amorphous In-Ga-Zn oxide (In:Ga:Zn = 3:1:2), O atom (bonded to 4 In; 2.58 Å from the defect) at interstitial H (charge +1; as a hydroxyl; nearest metals In at 2.5 Å, Ga at 2.5 Å, In at 2.6 Å, In at 2.7 Å and Zn at 2.8 Å) by HSE06 on r²SCAN geometries (remark: such values missed their lab check; a learned potential made the glass) → ¹⁷O quadrupole coupling constant (C_Q) -2.38 MHz
In-Ga-Zn oxide (amorphous, 1:4:1 metal atomic ratio), O atom (bonded to 2 Ga and 1 Zn at 1.83 to 1.90 Å), quenched structure 6, no defects by DFT-r2SCAN (remark: such values missed their lab check; a learned potential made the glass) → ¹⁷O quadrupole coupling constant (C_Q) 5.02 MHz, electric field gradient asymmetry parameter 0.61
amorphous Ga-Zn oxide (Ga:Zn = 1:2), O atom (bonded to 1 Ga and 3 Zn at 1.85 to 2.13 Å), defect-free, quenched sample 4 by HSE06 on r²SCAN geometries (remark: such values missed their lab check; a learned potential made the glass) → ¹⁷O quadrupole coupling constant (C_Q) -2.40 MHz
amorphous In-Ga-Zn oxide (In:Ga:Zn = 3:2:1), O atom (of a hydroxyl; neighbours Ga at 1.93 Å (which has 4 O), In at 2.33 Å (6 O), In at 2.60 Å (6 O); H at 0.973 Å; 0.97 Å from the defect) at interstitial H (charge +1; as a hydroxyl; nearest metals Ga at 2.4 Å, Zn at 2.7 Å, In at 2.7 Å, Ga at 2.8 Å and In at 3.2 Å) by DFT-r2SCAN (remark: such values missed their lab check; a learned potential made the glass) → ¹⁷O quadrupole coupling constant (C_Q) -5.93 MHz, electric field gradient asymmetry parameter 0.77
amorphous In-Zn oxide (In:Zn = 5:1), O atom (bonded to 2 In and 1 Zn; 2.96 Å from the defect) at interstitial H (charge -1; as H on metal; nearest metals In at 1.8 Å, Zn at 1.9 Å, In at 2.8 Å, Zn at 2.9 Å and In at 2.9 Å) by LAK on r²SCAN geometries (remark: such values missed their lab check; a learned potential made the glass; usually not the lowest form at this charge) → ¹⁷O quadrupole coupling constant (C_Q) 4.61 MHz
In-Ga-Zn oxide (amorphous, 3:1:1 metal atomic ratio), O atom (bonded to 2 In and 1 Zn; 2.79 Å from the defect) at an O vacancy (charge +2; the missing O was bonded to 3 In and 1 Zn; nearest metals In at 2.5 Å, In at 2.6 Å, Zn at 2.7 Å, In at 2.9 Å and In at 3.4 Å) by DFT-r2SCAN (remark: such values missed their lab check; a learned potential made the glass) → ¹⁷O quadrupole coupling constant (C_Q) 2.87 MHz, electric field gradient asymmetry parameter 0.52
In-Ga-Zn oxide (amorphous, 1:1:4 metal atomic ratio), O atom (bonded to 1 In, 1 Ga and 2 Zn; to 1 In, 1 Ga and 1 Zn without the defect; 2.86 Å from the defect) at interstitial H (charge -1; as H on metal; nearest metals In at 1.8 Å, In at 2.1 Å, Zn at 2.2 Å, Zn at 2.4 Å and Zn at 3.2 Å) by DFT-r2SCAN (remark: such values missed their lab check; a learned potential made the glass; usually not the lowest form at this charge; the sign means little, as η is near 1) → ¹⁷O quadrupole coupling constant (C_Q) -3.36 MHz, electric field gradient asymmetry parameter 0.95
amorphous indium zinc oxide with an atomic In:Zn ratio of 1:5, O atom (bonded to 1 In and 2 Zn; 3.71 Å from the defect) at an O vacancy holding one H (charge +1; as H on metal; the missing O was bonded to 4 Zn; nearest metals Zn at 1.9 Å, Zn at 1.9 Å, Zn at 2.1 Å, Zn at 2.6 Å and Zn at 3.2 Å) by HSE06 on r²SCAN geometries (remark: such values missed their lab check; a learned potential made the glass) → ¹⁷O quadrupole coupling constant (C_Q) -3.94 MHz
amorphous indium gallium oxide with an atomic In:Ga ratio of 1:1, O atom (bonded to 1 In and 2 Ga; 3.71 Å from the defect) at an O vacancy with one H 3.7 Å away (charge -1; as H on metal; the missing O was bonded to 1 In and 2 Ga; the metals nearest to the vacant site are In at 1.5 Å, In at 2.0 Å, In at 2.4 Å, In at 3.3 Å and Ga at 3.3 Å) by HSE06 on r²SCAN geometries (remark: such values missed their lab check; a learned potential made the glass; it may ionize in a larger cell; metals trap two of the electrons, and in HSE06 such forms are almost never as stable as charge +1) → ¹⁷O quadrupole coupling constant (C_Q) 5.65 MHz
amorphous gallium zinc oxide with an atomic Ga:Zn ratio of 5:1, O atom (bonded to 2 Ga and 1 Zn; 3.30 Å from the defect) at an O vacancy (charge 0; the missing O was bonded to 3 Ga and 1 Zn; nearest metals Ga at 1.6 Å, Ga at 1.8 Å, Ga at 2.1 Å, Zn at 2.7 Å and Ga at 3.5 Å) by DFT-r2SCAN (remark: such values missed their lab check; a learned potential made the glass) → ¹⁷O quadrupole coupling constant (C_Q) 4.61 MHz, electric field gradient asymmetry parameter 0.46
In-Ga-Zn oxide (amorphous, 1:3:2 metal atomic ratio), O atom (bonded to 2 Ga and 1 Zn; 3.08 Å from the defect) at interstitial H (charge +1; as a hydroxyl; nearest metals Zn at 2.4 Å, In at 2.5 Å, Zn at 2.6 Å, Ga at 2.8 Å and Zn at 3.5 Å) by DFT-r2SCAN (remark: such values missed their lab check; a learned potential made the glass) → ¹⁷O quadrupole coupling constant (C_Q) -3.02 MHz, electric field gradient asymmetry parameter 0.76
amorphous indium zinc oxide with an atomic In:Zn ratio of 1:2, O atom (neighbours Zn at 1.94 Å (which has 4 O), Zn at 2.03 Å (5 O), In at 2.11 Å (5 O), Zn at 2.11 Å (3 O); 2.76 Å from the defect) at interstitial H (charge -1; as H on metal; nearest metals Zn at 1.6 Å, Zn at 1.9 Å, In at 2.2 Å, Zn at 3.0 Å and In at 3.4 Å) by DFT-r2SCAN (remark: such values missed their lab check; a learned potential made the glass; usually not the lowest form at this charge; the sign means little, as η is near 1) → ¹⁷O quadrupole coupling constant (C_Q) -2.74 MHz, electric field gradient asymmetry parameter 0.91
amorphous indium gallium oxide with an atomic In:Ga ratio of 1:2, O atom (bonded to 1 In and 2 Ga; to 2 In and 1 Ga without the defect; 2.49 Å from the defect) at an O vacancy (charge +2; the missing O was bonded to 3 Ga; nearest metals Ga at 2.2 Å, Ga at 2.6 Å, Ga at 2.6 Å, Ga at 3.1 Å and Ga at 3.2 Å) by HSE06 on r²SCAN geometries (remark: such values missed their lab check; a learned potential made the glass; includes a lasting rearrangement of the glass) → ¹⁷O quadrupole coupling constant (C_Q) 6.40 MHz
amorphous indium gallium oxide with an atomic In:Ga ratio of 3:1, O atom (bonded to 3 In and 1 Ga; 3.93 Å from the defect) at interstitial H (charge +1; as a hydroxyl; nearest metals Ga at 2.5 Å, In at 2.5 Å, In at 2.6 Å, In at 2.6 Å and In at 3.1 Å) by HSE06 on r²SCAN geometries (remark: such values missed their lab check; a learned potential made the glass) → ¹⁷O quadrupole coupling constant (C_Q) -2.65 MHz
In-Ga-Zn oxide (amorphous, 4:1:1 metal atomic ratio), O atom (bonded to 3 In; 3.45 Å from the defect) at interstitial H (charge -1; as H on metal; nearest metals Zn at 1.6 Å, In at 1.9 Å, Ga at 2.8 Å, In at 2.9 Å and Ga at 3.0 Å) by HSE06 on r²SCAN geometries (remark: such values missed their lab check; a learned potential made the glass; usually not the lowest form at this charge; includes a lasting rearrangement of the glass) → ¹⁷O quadrupole coupling constant (C_Q) 6.19 MHz
In-Ga-Zn oxide (amorphous, 2:1:3 metal atomic ratio), O atom (bonded to 3 In and 1 Zn at 2.05 to 2.29 Å), quenched structure 6, no defects by DFT-r2SCAN (remark: such values missed their lab check; a learned potential made the glass) → ¹⁷O quadrupole coupling constant (C_Q) -1.87 MHz, electric field gradient asymmetry parameter 0.68